{"compound": "thermal atomic layer deposition of WSi2 from W(CO)6 followed by SiH4 on the Si-terminated (112) surface of tetragonal WSi2", "system": "doses: 10 Pa for 2 s then 100 Pa for 10 s, with 5 s purges", "method": "a mean-field microkinetic model on rev-vdW-DF2 (worse than guessing on published processes)", "remark": "this model missed its lab check; growth from the precursor alone may be false; the model has no sink for the precursor's carbon, so any that stays limits growth; saturation is unsure, as dense layers rebuild the surface; no growth of WSi2, with solid SiC favoured; that may be false, as this functional puts deposition too far uphill; not yet steady", "net Si deposition per ALD cycle at 200 °C [atoms/nm²]": 0.023, "net W deposition per ALD cycle at 200 °C [atoms/nm²]": 0.012}
{"compound": "thermal TiSi2 ALD (first pulse: TiF4, second pulse: SiH3CH3, substrate: Si-terminated TiSi2(111), Strukturbericht C54)", "system": "doses: 10 Pa for 2 s then 100 Pa for 10 s, with 5 s purges", "method": "a mean-field microkinetic model on rev-vdW-DF2 (worse than guessing on published processes)", "remark": "this model missed its lab check; some by-products' volatility is assumed; saturation is unsure, as dense layers rebuild the surface; no growth of TiSi2, with solid C favoured; that may be false, as this functional puts deposition too far uphill", "net Si deposition per ALD cycle at 100 °C [atoms/nm²]": 0.00, "net Ti deposition per ALD cycle at 100 °C [atoms/nm²]": 0.00, "net Si deposition per ALD cycle at 300 °C [atoms/nm²]": 0.00, "net Ti deposition per ALD cycle at 300 °C [atoms/nm²]": 0.00, "net Si deposition per ALD cycle at 400 °C [atoms/nm²]": 0.00, "net Ti deposition per ALD cycle at 400 °C [atoms/nm²]": 0.00}